Computed values

At the r2SCAN with HSE06 band edges level, monoclinic As2 Ga2 Sr1 (space group P2/m, monoclinic) shows a p-type pinning energy E_pin(p) − E_VBM of -1.16 eV and an n-type doping limit below the CBM of 0.06 eV.
According to r2SCAN+rVV10 with HSE06 band edges, a substitutional Cl impurity at the S site (Cl_S) in hexagonal Cs2 Ni3 S4 (space group P6_3/mmc, hexagonal) (site 4e at 0 0 0.15) (remark: further charges may be stable) has a (+1/0) CTL above the VBM of 1.05 eV, a donor ionization energy (+1/0) of 1.33 eV, an acceptor ionization energy (0/−1) of 1.59 eV and a (0/−1) CTL below the CBM of 0.79 eV.
According to r2SCAN, monoclinic Ir1 Li1 O6 Sr3 (001) (space group C2/c, monoclinic) (outermost layer O, subsurface LiSr, from the bulk band edges) has a conduction band minimum below the vacuum level of 3.31 eV.
According to r2SCAN with HSE06 band edges, Mg vacancy in Mg2HgCdS4 (space group I-42m) (remark: further charges may be stable) has a (+4/+3) CTL above the VBM of 0.10 eV, a (+4/+3) CTL below the CBM of 2.48 eV, a (+3/+2) CTL above the VBM of 0.14 eV, a (+3/+2) CTL below the CBM of 2.45 eV, a (+2/0) CTL above the VBM of 0.95 eV and a (+2/0) CTL below the CBM of 1.63 eV.
At the r2SCAN with HSE06 band edges level, monoclinic Ge1 H3 K1 (space group P2_1/m, monoclinic) shows an n-type doping limit below the CBM of 0.16 eV.
According to r2SCAN, a neutral Na vacancy in Na2UO4 (space group Pbam) (Na-rich) has a defect formation enthalpy ΔHf of 4.47 eV.
According to HSE06, an Y-on-Cu antisite (Y_Cu) in monoclinic Cu1 S1 Te1 Y1 (space group P2_1/c, monoclinic) (remark: further charges may be stable) has a (+2/+1) CTL above the VBM of 1.10 eV, a (+2/+1) CTL below the CBM of 0.04 eV, a (+1/0) CTL above the VBM of 1.13 eV and a donor ionization energy (+1/0) of 0.00 eV.
According to HSE06, F on O's site in MgCdO2 (space group R3m) (site 3a at 0 0 0.89) has a (+1/0) CTL above the VBM of 2.11 eV and a donor ionization energy (+1/0) of 0.06 eV.
At the r2SCAN level, trigonal As2 Ca1 Zn2 (10-12) (space group P-3m1, trigonal) (outermost layer a half-occupied layer of Ca, subsurface Zn, from the bulk band edges) shows a VBM depth below vacuum of 3.40 eV.
According to HSE06, a F vacancy (Vac_F) in monoclinic F2 Na1 O2 V1 (space group P2_1, monoclinic) (site 2a at 0.36 0.5 0.24) (remark: further charges may be stable) has a (+1/0) CTL above the VBM of 2.39 eV and a donor ionization energy (+1/0) of 1.47 eV.
According to r2SCAN, tetragonal Ag6 O8 S1 Si1 (101) (space group I4_1/amd, tetragonal) (outermost layer O, subsurface 2 Ag, 2 O and SiO) has a work function φ of 5.33 eV.
According to r2SCAN+rVV10, monoclinic C6H8KN5O2 (100) (space group C2/c, monoclinic) (outermost layer H, subsurface H and H) has an outward displacement of the outermost H atoms relative to the slab centre of 0.07 Å.